We ran vdW-DF-cx on a neutral Cd interstitial in H8CdCuO4Cl4 [P-1] (36-atom cell, from the pure elements) (remark: doubtful: it includes the strain energy of another functional's geometry) and found that its defect formation enthalpy ΔHf is -1.52 eV.
When a neutral Pd-on-Cu antisite in Pd6NiCu [#12] (32-atom cell, μi = μi(pure element)) is calculated with BEEF-vdW (remark: doubtful: it includes the strain energy of another functional's geometry), the defect formation enthalpy ΔHf is 0.40 eV.
When a neutral missing Cs atom in Cs4CaF5 [#87] (30-atom cell, μi = μi(pure element)) is calculated with r2SCAN, the defect formation enthalpy ΔHf is 0.39 eV.
When a neutral S-on-Se antisite (site 3 of 3) in ordered InSe0.75S0.25 [#25] (32-atom cell, μi = μi(pure element)) is calculated with rev-vdW-DF2 (remark: doubtful: it includes the strain energy of another functional's geometry), the defect formation enthalpy ΔHf is -0.30 eV.
When a neutral O interstitial in InAl2BP4 [R3m] (32-atom cell, from the pure elements) is calculated with HSE06 (remark: doubtful: it includes the strain energy of another functional's geometry), the defect formation enthalpy ΔHf is -3.65 eV.
We ran LDA on neutral B at an interstitial site in IrIn5 [#140] (in the iridium-rich limit, using a cell of 24 atoms) (remark: doubtful: it includes the strain energy of another functional's geometry) and found that its defect formation enthalpy ΔHf is 1.74 eV.
We ran HSE06 on a neutral missing Mg atom in MgYNi4 [#216] (24-atom cell, μi = μi(pure element)) (remark: doubtful: it includes the strain energy of another functional's geometry) and found that its defect formation enthalpy ΔHf is 1.44 eV.
We ran MACE-MPA-0 (machine-learned potential) on a neutral B-on-Ru antisite in LaRuCoB2 [#119] (25-atom cell, μi = μi(pure element)) and found that its defect formation enthalpy ΔHf is 2.00 eV.
When a neutral missing P atom in Al3PAs2 [#5] (48-atom cell, μi = μi(pure element)) is calculated with HSE06 (remark: doubtful: it includes the strain energy of another functional's geometry), the defect formation enthalpy ΔHf is 4.65 eV.
We ran PBEsol on a neutral missing Ca atom (site 2 of 2) in Ca4MgS5 [#71] (30-atom cell, μi = μi(pure element)) (remark: doubtful) and found that its defect formation enthalpy ΔHf is 7.48 eV.
When a neutral missing S atom (site 3 of 5) in ordered PbS0.9Se0.1 [#12] (40-atom cell, μi = μi(pure element)) is calculated with r2SCAN, the defect formation enthalpy ΔHf is 2.54 eV.
We ran LDA on a neutral Ni-on-Ge antisite in SrNiSn2Ge [#107] (25-atom cell, μi = μi(pure element)) (remark: doubtful: it includes the strain energy of another functional's geometry) and found that its defect formation enthalpy ΔHf is 1.20 eV.